Simulation summary

r²SCAN predicts that Cu6V2S4Te3Se [Cm] has a ρ of 5.069 g/cm^3, a nearest-neighbor distance averaged over all atoms of 2.307 Å, an a-axis lattice constant of 13.48 Å, a lattice constant b of 8.129 Å, a c lattice constant of 7.744 Å and a ∠(a, c) of the conventional cell of 124.0 degrees.

r²SCAN predicts that Ca8Bi3AsO2 [Amm2, #38] has a ρ of 4.852 g/cm^3, a nearest-neighbor distance averaged over all atoms of 2.672 Å, an a-axis lattice constant of 6.624 Å, a lattice constant b of 6.623 Å, a c lattice constant of 16.45 Å and a mean separation ⟨d⟩ between bismuth and its 9 closest neighbors of 3.326 Å.